{"compound": "Mg₂La₂Pd", "space_group": "#139", "system": "+3% equibiaxial strain in (001), other strain components zero", "method": "DFT-HSE06", "energy relative to the unstrained cell [meV/atom]": 14.96, "mean in-plane stress, positive in tension [GPa]": 2.735}